Task: estimate the GGA-PBEsol result for a scheelite-type NaO4Re(101) slab (film 9.8 angstroms in thickness).
Answer: conduction band minimum below the vacuum level 3.42 eV

Task: estimate the HSEsol result for a ClEuF(100) slab (P4/nmm) (film 6.0 angstroms in thickness).
Answer: conduction band minimum below the vacuum level 1.44 eV

Q: What does r²SCAN give for an atomically thin sheet of Br3Rh (C2/m) (number of layers: 3)?
A: The conduction band minimum below the vacuum level is 4.71 eV.

Q: What does HSEsol give for an AgCl3Mg(11-20) slab (R-3) (film 13.0 angstroms in thickness)?
A: The conduction band minimum below the vacuum level is 3.74 eV.

Q: What does HSE12s give for a sheet of Ga2TeS?
A: The conduction band minimum below the vacuum level is 3.93 eV.

Q: What does DFT-LDA give for a HfO8SiTi2(100) slab (Imm2) (film 9.6 angstroms in thickness)?
A: The conduction band minimum below the vacuum level is 6.37 eV.

Q: What does HSE give for an AgAlSe2(11-20) slab (R-3m) (film 5.6 angstroms in thickness)?
A: The conduction band minimum below the vacuum level is 3.97 eV.

Task: estimate the PBEsol+D3(BJ) result for an atomically thin sheet of ordered GaSe0.5S0.5 (Pm) (1L nanosheet).
Answer: conduction band minimum below the vacuum level 3.77 eV

Task: estimate the r2SCAN+D3(BJ)-ATM result for an Al2O3(010) slab (C2/c) (film 5.7 angstroms in thickness).
Answer: conduction band minimum below the vacuum level 3.22 eV
Experimentally, Al2O3 (phase not stated) has an electron affinity of 1.35 eV.

Q: What does HSE06+D3(BJ) give for a sheet of VTeSe4 (C2/m) (1 layer) (remark: doubtful)?
A: The conduction band minimum below the vacuum level is 5.46 eV.

Q: What does HISS give for a Cl4Cs2I2Pd(100) slab (I4/mmm) (film 8.0 angstroms in thickness)?
A: The conduction band minimum below the vacuum level is 4.24 eV.

Task: estimate the HISS result for a P2Zn(100) slab (Pna21) (film 4.6 angstroms in thickness).
Answer: conduction band minimum below the vacuum level 3.07 eV

Task: estimate the r²SCAN result for an ordered Cd0.4Zn0.6Se(11-20) slab (R3m) (film 4.1 angstroms in thickness).
Answer: conduction band minimum below the vacuum level 3.47 eV

Q: What does DFT-LDA give for an ordered Ge0.75Si0.25(010) slab (Pmm2) (H-terminated 6.5 Å slab)?
A: The conduction band minimum below the vacuum level is 3.22 eV.

Task: estimate the HSE result for a β-OsP4(001) slab (film 18.7 angstroms in thickness).
Answer: conduction band minimum below the vacuum level 4.37 eV

Task: estimate the r²SCAN result for an Al2GeS(110) slab (I-42d) (film 9.9 angstroms in thickness).
Answer: conduction band minimum below the vacuum level 4.48 eV